Q: What does OFR2 give for cubic KPbTa2O6 [Fm-3m]?
A: The density of states within about 0.2 eV of the Fermi level is 0.250 states/eV per atom.